First-principles data

Within DFT-PBEsol, a neutral Sc-on-Ti antisite in ScTiH4 (R-3m) (24-atom cell) is found to have a density of states within about 0.4 eV of the Fermi level of 0.281 states/eV per atom.

A neutral W vacancy (V_W) (site 1 of 3) in MoW3GeSi7 (Cm, monoclinic) (36-atom cell) was studied in rev-vdW-DF2, where its density of states within about 0.4 eV of the Fermi level equals 0.153 states/eV per atom.

MoTaS2Se2 (P-6m2, hexagonal) (under -3% of biaxial strain in the (0001) plane (on the ordered crystal's own axes)) was studied in DFT-PBE (remark: doubtful), where its density of states within about 0.4 eV of the Fermi level equals 0.433 states/eV per atom.

Within DFT-PBE, Tl2Pt10AsP (Pmmm, orthorhombic) is found to have a density of states within about 0.4 eV of the Fermi level of 0.257 states/eV per atom.

Br substituting for Se (Br_Se) in a sheet of NbSSe (25% Br) was studied in DFT-PBEsol, where its density of states within about 0.4 eV of the Fermi level equals 0.531 states/eV per atom.

Within DFT-r2SCAN, S substituting for I (S_I) in Al2La2I (P63/mmc, hexagonal) (25% S) is found to have a density of states within about 0.4 eV of the Fermi level of 0.423 states/eV per atom.

Within DFT-PBEsol, Cr substituting for Ir (Cr_Ir) in rutile IrO2 (1 in 8) is found to have a density of states within about 0.4 eV of the Fermi level of 0.446 states/eV per atom, a spin polarisation near the Fermi level of 8.22 %, a net spin moment of the cell of 1.508 μB and a largest spin moment on one atom of 2.079 μB.

Within r²SCAN+D4, In2AgNa3 (Fd-3m, cubic) is found to have a density of states within about 0.4 eV of the Fermi level of 0.330 states/eV per atom.